First-principles data

Calculations on a free-standing (101) film of 8 cation layers cut from polar orthorhombic (Pca21) ZrO2 (polar axis c, at -3% biaxial strain, bare, faces named by its polarization as cut) with HSE06 on r²SCAN+rVV10 geometries (remark: not checked against measurements; the film left that phase as it relaxed, and what it became depends on the search; the k-mesh can miss a band edge) yield an ionisation energy (polarization's positive face) of 6.80 eV, an ionisation energy (polarization's negative face) of 6.80 eV, an electron affinity (polarization's positive face) of 2.31 eV, an electron affinity (polarization's negative face) of 2.31 eV and a calculated band gap (counting any surface states) of 4.48 eV.
Calculations on an unsupported 5-cation-layer HfO₂ (111) slab cleaved from the cubic Fm-3m phase (at -1.5% biaxial strain, bare, held to its symmetry) with one-shot HSE06 on r²SCAN+rVV10 orbitals and geometries (remark: this method missed its lab check; keeps its phase only while its symmetry is held; the k-mesh can miss a band edge) yield an ionisation energy (from the bulk band edge, mean of both faces) of 8.03 eV.